With PBEsol+SOC, we obtain for the point defect Re_Si in Zn2SiO4 [I-42d] (1 in 4) a net spin moment of the cell of 1.052 μB, a largest spin moment on one atom of 0.786 μB and a largest orbital moment on one atom, in size of 0.029 μB.